1. AlInSe5 (space group Cc): DFT (LDA) (remark: doubtful: it includes the strain energy of another functional's geometry) ΔE_mix vs. Cc In2Se5 and Cc Al2Se5 4.488 meV atom⁻¹